[ωB97M-V//ωB97X-D3(BJ)] gas-phase dissociation GaCl3(OH2)⁻ (in loosely held pieces) → GaCl2(OH2)⁻ (as loosely held pieces) + Cl (remark: not checked against measurements): dissociation energy at 0 K = 2.82 eV
[ωB97M-V//ωB97X-D3(BJ)] the gas-phase dissociation ZnMe(StBu)⁺ → Zn(StBu) + CH3⁺ (remark: not checked against measurements): dissociation energy at 0 K = 4.59 eV
[ωB97M-V//ωB97X-D3(BJ)] the gas-phase dissociation InMe2(SiCl3)⁺ → InMe(SiCl3)⁺ + CH3 (remark: not checked against measurements): dissociation energy at 0 K = 0.78 eV
[ωB97M-V//ωB97X-D3(BJ)] gas-phase dissociation Si(OH)(OEt)2⁺ → Si(OH)(OEt) + OEt⁺ (rearranged) (remark: not checked against measurements): dissociation energy at 0 K = 2.93 eV
[ωB97M-V//ωB97X-D3(BJ)] gas-phase dissociation V(OMe)⁺ → V⁺ + OCH3 (remark: not checked against measurements; unsure, as CCSD(T) disagrees): dissociation energy at 0 K = 3.92 eV
[ωB97M-V//ωB97X-D3(BJ)] dissociation of rearranged MoCl₅(NCO)⁺ into MoCl₄(NCO) and Cl⁺ in the gas phase (remark: not checked against measurements; far from the other functionals): dissociation energy at 0 K = 5.27 eV
[ωB97M-V//ωB97X-D3(BJ)] formation of the F⁺ fragment ion from gaseous MoF₂Cl₂⁺ by neutral loss of MoFCl₂ (remark: not checked against measurements): dissociation energy at 0 K = 12.79 eV
[ωB97M-V//ωB97X-D3(BJ)] gas-phase dissociation SiMe2(NH2)2⁺ → SiMe(NH2)2⁺ + CH3 (remark: not checked against measurements): dissociation energy at 0 K = 0.84 eV
[ωB97M-V//ωB97X-D3(BJ)] dissociation of rearranged MoOBr₄⁺ into MoBr₄ and O⁺ in the gas phase (remark: not checked against measurements): dissociation energy at 0 K = 8.83 eV
[ωB97M-V//ωB97X-D3(BJ)] loss of CO from gas-phase Mo(CO)₄(PF₃)⁺ to form Mo(CO)₃(PF₃)⁺ (remark: not checked against measurements; far from the other functionals): dissociation energy at 0 K = 1.41 eV
[ωB97M-V//ωB97X-D3(BJ)] the gas-phase dissociation IrF⁻ → Ir + F⁻ (remark: not checked against measurements; includes a large, rough spin-orbit shift): dissociation energy at 0 K = 2.45 eV
[ωB97M-V//ωB97X-D3(BJ)] gas-phase dissociation MgCl(SMe)⁺ → Mg(SMe) + Cl⁺ (remark: not checked against measurements): dissociation energy at 0 K = 9.02 eV